DFT results

r2SCAN gives SrOsO3 (C2/m) a valence-band separation E_v1 − E_v2 within the VBM spin channel of 0.01 eV.
r2SCAN gives Fr3Hg2F9 (P-3m1) a valence-band separation E_v1 − E_v2 within the VBM spin channel of 0.01 eV.
r2SCAN predicts that CsKIrF6 (P312) has a valence-band separation E_v1 − E_v2 within the VBM spin channel of 0.00 eV and a depth of the opposite-spin valence-band top below the VBM of 0.29 eV.
r2SCAN gives LiHgPd2F8 (C2/m) a valence-band separation E_v1 − E_v2 within the VBM spin channel of 0.36 eV.
r2SCAN gives KAgF3 (Pnma) a valence-band separation E_v1 − E_v2 within the VBM spin channel of 0.54 eV.
r2SCAN+U predicts that Li2CoW2O8 (P-1) has a valence-band separation E_v1 − E_v2 within the VBM spin channel of 0.08 eV.
r2SCAN+U gives LiCoBO3 (P-1) a valence-band separation E_v1 − E_v2 within the VBM spin channel of 0.00 eV.
r2SCAN+U predicts that NiMoO4 (Cmcm) has a valence-band separation E_v1 − E_v2 within the VBM spin channel of 0.04 eV.
r2SCAN+U gives Mg3FeCr8O16 (P1) a valence-band separation E_v1 − E_v2 within the VBM spin channel of 0.75 eV.
r2SCAN+U gives Co2B2O5 (P-1) a valence-band separation E_v1 − E_v2 within the VBM spin channel of 0.00 eV.
r2SCAN+U gives SrNiF5 (C2/c) a valence-band separation E_v1 − E_v2 within the VBM spin channel of 0.33 eV.
r2SCAN gives Mg5CrSe6 (C2/m) a valence-band separation E_v1 − E_v2 within the VBM spin channel of 1.14 eV.
r2SCAN+rVV10 predicts that KNa2NpCl6 (R3) has a valence-band separation E_v1 − E_v2 within the VBM spin channel of 0.11 eV and a depth of the opposite-spin valence-band top below the VBM of 2.82 eV.
r2SCAN predicts that CrBe2 Laves phase has a valence-band separation E_v1 − E_v2 within the VBM spin channel of 0.86 eV.
r2SCAN predicts that Na3Y3NpS8 (R-3m) has a valence-band separation E_v1 − E_v2 within the VBM spin channel of 0.02 eV.
r2SCAN+rVV10 gives Cs2ReO2S2 (C2/c) a valence-band separation E_v1 − E_v2 within the VBM spin channel of 0.00 eV.
r2SCAN+rVV10 predicts that K2Sc2NpS6 (C2/m) has a valence-band separation E_v1 − E_v2 within the VBM spin channel of 0.03 eV.
r2SCAN+U predicts that CaMnTi2O6 (P42mc) has a valence-band separation E_v1 − E_v2 within the VBM spin channel of 0.49 eV.
r2SCAN+U predicts that GaCrF4 (C2/c) has a valence-band separation E_v1 − E_v2 within the VBM spin channel of 1.20 eV.
r2SCAN+U+rVV10 predicts that Sr2MnCl6 (P2_1/c) has a valence-band separation E_v1 − E_v2 within the VBM spin channel of 0.17 eV.
r2SCAN gives BaIrV2O8 (P-3) a valence-band separation E_v1 − E_v2 within the VBM spin channel of 0.13 eV.
r2SCAN+U gives Li2Ni3RhO8 (C2/m) a valence-band separation E_v1 − E_v2 within the VBM spin channel of 0.36 eV.
r2SCAN+U gives KBa2CoO4 (I4/mmm) a valence-band separation E_v1 − E_v2 within the VBM spin channel of 0.43 eV.
r2SCAN+rVV10 predicts that TlCuNpSe3 (Cmcm) has a valence-band separation E_v1 − E_v2 within the VBM spin channel of 0.04 eV.